Simulation summary

compound & symmetry & system & experimental value & theory & remark & result \\
\hline
rhombohedral AuPd & R-3m & indium dopant on a palladium site (InPd), 1 in 16 & - & DFT-PBE & doubtful & substitution energy -1.24 eV \\
orthorhombic ordered Sn0.75Ge0.25O2 & Cmmm & niobium dopant on a tin site (NbSn) (site 1 of 2), 1 in 6 & - & DFT-PBEsol & - & cell parameter a 6.629 Å; b 6.635 Å; lattice parameter c 6.304 Å; average distance from the impurity site to the 6 nearest atoms 2.017 Å; lattice volume change on a per-atom basis 0.607 % \\
NbO4W & - & (100) surface slab, about 11 Å thick ({110} on the underlying tetragonal axes), with S for the outermost O & - & DFT-PBE & - & DOS within ~0.2 eV of EF 0.538 states/eV per atom \\
trigonal C3Ta2Zr & P-3m1 & neutral missing carbon atom (VC) (next to 3 Ta and 3 Zr), 24-atom cell & - & DFT (LDA) & - & DOS within ~0.4 eV of EF 0.309 states/eV per atom \\
orthorhombic CCsNS(100) & Pnma & 7.9 Å film & - & rev-vdW-DF2 & - & conduction band minimum below the vacuum level 1.58 eV \\
Ti2GeO6 & C2 & - & - & DFT-PBEsol & doubtful: the cell and its end members may not have kept one structure & excess enthalpy over a mechanical mixture of P3221 TiO2 and P3221 GeO2 2.981 meV per atom \\
bcc Fe & Im-3m & - & saturation moment per atom 2.2 μB (bulk) & DFT-r2SCAN & - & net magnetization 2.62 μ_B/atom \\
tetragonal AgInSe2(100) & P4/nmm & 5.9 Å film & - & DFT-r2SCAN & doubtful: it includes the strain energy of another functional's geometry & surface formation energy 0.58 J m-2 \\
WMoTe2S2 & - & sheet & - & DFT-PBEsol & doubtful & alloy formation energy referenced to the corresponding WMoTe4 and WMoS4 sheets -86.53 meV per atom \\
hexagonal Si2Ta(0001) & - & 8.7 Å film & - & DFT-PBE & - & DOS within ~0.2 eV of EF 0.765 states/eV per atom \\
monoclinic CO6Si2 & C2 & - & - & DFT-PBEsol & - & theoretical maximum bandgap in the neighbourhood of the Fermi energy 6.176 eV; theoretical occupied-unoccupied gap 6.176 eV \\
SnPtS4 & C2/m & - & - & DFT (LDA) & - & electron band mass 0.39 m0 \\